{"compound": "MgCdZnTe3", "space_group": "Imm2, orthorhombic", "method": "hybrid DFT (HSE06)", "calculated VBM–CBM gap [eV]": 2.1}
{"compound": "NiCu2Sn", "space_group": "P4/mmm, tetragonal", "method": "DFT-PBEsol", "Debye temperature from elastic wave velocities [K]": 336.5}
{"compound": "WCu4", "space_group": "I4/mmm, tetragonal", "method": "DFT (r2SCAN)", "D(E) averaged from about 0.2 eV below to about 0.2 eV above E_F [states/eV per atom]": 0.393, "isotropically averaged Drude plasma energy [eV]": 6.364, "ħω_p,ab [eV]": 7.151, "intraband plasma frequency ω_p (E ∥ c) [eV]": 4.386, "orientation-averaged ρλ product [10⁻¹⁶ Ω m²]": 9.736, "resistivity–mean free path product in the basal plane [10⁻¹⁶ Ω m²]": 7.883}
{"compound": "Si6SnC2Ge3", "space_group": "Fmm2", "method": "DFT-PBEsol", "bulk modulus K [GPa]": 94}